[rev-vdW-DF2] H2O* → OH* + H* on O-precovered, Si-terminated tetragonal MoSi2(112) (14.5 O/nm²), surface cell area 1.24 nm² (remark: this method missed its lab check on clean surfaces' barriers; the layer has a lower arrangement that the search missed; the barrier may be too high, as the path starts above the reactants' lowest state; the surface itself rearranges; the layer rearranges into a higher form than its reference, and a lower one may exist; may include a further rebuilding of the surface): energy of the transition state less that on the clean surface, both relative to the gas = 0.30 eV
[transition-state theory on r²SCAN+rVV10] H-covered Si0.75Ge0.25(001)-2×1, reaction H* + H* → H2(g) (recombinative desorption) at the two atoms of one dimer (Si-H and Si-H), 2.41 nm² cell (remark: this method missed its lab check on barriers; one random arrangement of the alloy): log10 of the rate constant of crossing the barrier in s⁻¹ (400 °C) = -6.1, log10 of the rate constant of crossing the barrier in s⁻¹ (600 °C) = -1.6, log10 of the rate constant of crossing the barrier in s⁻¹ (800 °C) = 1.2, log10 of the rate constant of crossing the barrier in s⁻¹ (1000 °C) = 3.1
[optB88-vdW//rev-vdW-DF2] the reaction Ta(cyclo[CCHCHCHCH])(Cp)* → Ta(Cp)* + cyclo[CCHCHCHCH]* on Si-terminated TaSi2(10-12) (remark: the same calculation in rev-vdW-DF2 missed its lab check): activation barrier from the adsorbed reactant = 0.81 eV
[PBEsol] diamond-cubic Ge in Fd-3m, Au migration by the interstitial mechanism, path: the lowest for long-range travel, charge +1 (remark: an unconfirmed saddle; the same calculation in r2SCAN missed its lab check): isotropic principal value of the saddle's elastic dipole less the ground state's orientation average (positive if it expands the crystal) = -1.2 eV
[ωB97M-V//ωB97X-D3(BJ)] abstraction reaction RhCl(CO)2 + SiH3 → Rh(CO)2 + SiH3Cl in the gas phase (remark: this method missed its lab check on activation energies; the saddle lies below the separated products): activation enthalpy at 298 K (from separated reactants, doublet path) = -148.0 kJ/mol
[RPBE//rev-vdW-DF2] SiN* → N* + Si* on Ru(0001) (remark: not checked against measurements): reaction energy (each species adsorbed separately) = -0.52 eV
[ωB97M-V/SMD//B3LYP-D4] aqueous cleavage of the Ge-H bond of GeH(GeH3)2-H (a cluster model of germanium) by water (helped by NH3), direct reaction in 1 M etchant without forming an adduct, 3 extra explicit solvent waters (remark: this method missed its lab check): electronic energy of the reactant complex relative to the separated reactants = -29.5 kJ/mol, electronic energy of the transition state relative to the separated reactants (Ge-O forms, Ge-H breaks and H transfer) = 107.4 kJ/mol, electronic energy of the product complex relative to the separated reactants = -2.5 kJ/mol
[LDA on r²SCAN+rVV10 geometries] hydrogen substituting for nitrogen at the 180-degree domain wall on (11-20) in wurtzite AlN, armchair inversion domain wall, charge state q = +2, areal defect density 1/(107 Å²), flat-wall motion (remark: not checked against measurements; uncorrected for its images' field, which can attract the wall): barrier for the wall to step through the defect (easier direction) = 1.623 eV, barrier for the wall to step through the defect (harder direction) = 1.623 eV, highest overall climb for the wall to pass the defect (easier direction) = 2.353 eV, highest overall climb for the wall to pass the defect (harder direction) = 2.353 eV
[ωB97M-V/SMD//B3LYP-D4] intermediate in the aqueous cleavage of the Si-N bond of SiH3-NHSiH3 (a cluster model of hydrogen-rich nitride or polysilazane) by HF, 3 further explicit waters, etchant at 1 mol/L, associative path; at this point: adduct: Si-N Wiberg bond order (bond to the leaving group) = 0.38, intrinsic atomic orbital charge on the central Si = 1.00 e, intrinsic atomic orbital charge on the leaving N = -0.95 e, Si-F Wiberg bond order (new bond) = 0.44
[ωB97X-D3(BJ)] gaseous WH5, name: tungsten pentahydride: zero-point energy = 0.953 eV, lowest harmonic wavenumber = 281 cm-1, highest harmonic wavenumber = 2112 cm-1
[HSE06] Al2 Ir1 Li1 in Fm-3m (remark: not checked against measurements): Fermi surface area summed over both spins = 36.2 Å⁻², mean Fermi velocity = 10.3 ×10⁵ m/s, density of states at the Fermi level = 0.320 states/(eV atom)
[optB88-vdW//r²SCAN+rVV10] clean Mo(110) surface, reaction Mo(PhEt)2 → Mo(PhEt)* + PhEt* (Mo(PhEt)2 = bis(ethylbenzene)molybdenum) at a full inhibitor layer of butylphosphonic acid (bound by BuPO3H2 → PC4H10O3* + ½ H2; 5.9 per nm²), less one molecule per cell,, 1.54 nm² supercell (remark: not checked against measurements; a structure isn't fully relaxed; a surface atom is drawn up, over an unknown barrier; from a constrained structure, not a true saddle; its electronic state is in doubt; the inhibitors move aside, over an unknown barrier; the reference layer relaxed to a lower form): transition-state energy (relative to the separated reactants) = 7.92 eV, activation barrier (from the adsorbed state) = 8.68 eV, shift of the transition-state energy by the inhibitor (inhibited less uninhibited surface, each at its best site) = 10.85 eV
[DD-r²SCAN] InGaZnO4 in P2/m, Se on O's site, with its cations ordered, on the O site with 1 Ga + 3 In neighbours at a mean 2.15 Å, net spin 1 μB at charge +1 and 0 μB at charge 0, in a metastable form at charge +1 (remark: one charge is never the lowest (negative U); such values missed their lab check): relaxation energy (charge +1, from the geometry of charge 0) = 0.78 eV, Huang Rhys factor (charge +1, from the geometry of charge 0) = 26, effective phonon energy (charge +1, along the +1/0 configuration coordinate) = 23 meV, relaxation energy (charge 0, from the geometry of charge +1) = 1.02 eV, Huang Rhys factor (charge 0, from the geometry of charge +1) = 31, effective phonon energy (charge 0, along the +1/0 configuration coordinate) = 27 meV
[rev-vdW-DF2] AlCl3(ads) on clean Cu(100), intact molecule, surface coverage 0.99 nm^-2 (remark: the same calculation in r2SCAN+rVV10 missed its lab check): adsorption energy (against half a free Al2Cl6 molecule) = -0.89 eV
[RPBE//rev-vdW-DF2] reaction acac* → CH3C(O)CHC(CH2)O* + H* on Al-terminated θ-CuAl2(001), acac: acetylacetonate (remark: not checked against measurements; the surface itself rearranges): reaction energy (each species adsorbed separately) = 0.06 eV
[HSE06] amorphous InGaZnO4 capped with amorphous HfO2, O atom (bonded to 3 Hf at 1.99 to 2.04 Å; 5.8 Å into the amorphous HfO2 from the interface) in a stack (remark: one small model of the interface): intrinsic-atomic-orbital (IAO) charge of O (ground state) = -0.71 e
[r²SCAN-D4//ωB97X-D3(BJ)] gas-phase dissociative electron attachment e⁻ + Sn(O)Me → SnO⁻ + CH3 (remark: not checked against measurements): thermochemical threshold energy at 0 K = -0.15 eV
[RPBE on r²SCAN geometries] Ag in Fm-3m, intrinsic stacking fault on (111), in a short supercell (remark: the same calculation in r2SCAN missed its lab check on alloys): fault energy = 10.4 mJ/m²
[LAK] Ir3 Lu2 Si5 in Ibam, r2SCAN cell and atomic positions, with b > a > c: ballistic conductance per area (across the (111) plane) = 0.272 ×10¹⁵ S/m²
[CCSD(T)//ωB97X-D3(BJ)] Cl atom elimination from ZnCl(NSi2H6) upon gas-phase electron capture to leave the Zn(NSi2H6)⁻ anion (remark: not checked against measurements): thermochemical threshold energy at 0 K = 2.48 eV
[r²SCAN+rVV10//rev-vdW-DF2] the reaction Ti(CH3)CpCl2* → TiCpCl2* + CH3* on Al-terminated γ-TiAl(110) (remark: the same calculation in rev-vdW-DF2 missed its lab check; the barrier may be far too high, as the path may not begin at the reactant's lowest pose; DFT didn't follow the whole path; the slab's lower magnetic state isn't used): activation barrier from the adsorbed reactant = 0.59 eV
[rev-vdW-DF2] decomposition of surface-bound Ta(CH3)3Cl2 to surface-bound Ta(CH3)2Cl2 and CH3 on aluminum-terminated Al3Ta(110) (remark: this method missed its lab check; an adsorbed state has a lower form, perhaps behind a barrier; DFT didn't follow the whole path): activation barrier from the adsorbed reactant = 0.34 eV
[transition-state theory on optB88-vdW//r²SCAN+rVV10] a-Si3N4 slab terminated by NH2 (4.3 nm⁻²) and NH (4.3 nm⁻²), reaction [C5H7O2]* + Ru(cymene)(chd) → [C5H7O2]Ru(cymene)* + chd (Ru(cymene)(chd) = (1,3-cyclohexadiene)(p-cymene)ruthenium) at a full inhibitor layer of acetylacetone (enol) (bound by Hacac + NH2* → C5H7O2* + NH3; 3.4 per nm²), less one molecule per cell,, surface cell area 1.16 nm², p = 10 Pa (remark: not checked against measurements; crowded by its periodic images; from a constrained structure, not a true saddle; its edge-sharing tetrahedra may be unusually reactive; one patch of a glass that a learned potential made; the products lie above the transition state; the slab has a lower form; with estimated vibrations): Arrhenius activation energy of the reaction from the adsorbed state (250 °C) = 2.48 eV, log10 of the rate constant of the reaction from the adsorbed state in s⁻¹ (250 °C) = -9.7
[PBE0-D3(BJ)//ωB97X-D3(BJ)] the gas-phase reaction Ru(EtCp)(dmpd) + Si(NH2)4 → Ru(NHSi(NH2)3)(dmpd) + EtCpH, second reactant: a molecular model of an amino group; surface modeled: silicon nitride; EtCpH: 1-ethylcyclopentadiene, dmpd: 2,4-dimethylpentadienyl (remark: not checked against measurements; the saddle lies below the separated products; another of the model's groups binds in the highest saddle, which may lie too low): activation enthalpy at 298 K (from separated reactants, singlet path) = 140.6 kJ/mol